Computed values

formula  space group  case  theory  result
monoclinic CaLaFeMoO<sub>6</sub>  P2<sub>1</sub>, #4  -  r²SCAN+U  computed band gap 1.02 eV
monoclinic In<sub>4</sub>SnO<sub>8</sub>  C2/m, #12  -  DFT-HSE06  formation enthalpy -1.57 eV per atom
(110)-oriented cubic Hf<sub>2</sub>MoIr surface  Fm-3m, #225  -  DFT-r2SCAN  workfunction 4.35 eV
CuNi3O6  P-1  (01-1) surface  DFT-r2SCAN  surface formation energy 1.18 J m⁻²